DFT results

normal Si-O bond near the amorphous SiO2/amorphous InGaZnO4 interface (model 2), 2.1 Å into the amorphous SiO2 from interface 1, total charge 0, reaction: Si-O + H2 → Si-H + H-O
functional: r2SCAN+rVV10
remark: one path at one site in one model; may include a change elsewhere in the stack; the reactants have a lower arrangement; not checked against measurements
energy of the initial state relative to the neutral site alone and H2 in the gas: 0.04 eV

a-HfO2/a-SiO2 interface with a nearby oxygen vacancy, 1.5 Å into the amorphous SiO2 from interface 1, total charge 0, reaction: the O vacancy + H2 → 2 H on its cations
functional: RPBE
remark: one path at one site in one model; the H2 is bound to the site; not checked against measurements
energy of the initial state relative to the neutral site alone and H2 in the gas: 0.52 eV
energy of the transition state relative to the neutral site alone and H2 in the gas: 0.72 eV
energy of the final state relative to the neutral site alone and H2 in the gas: -0.06 eV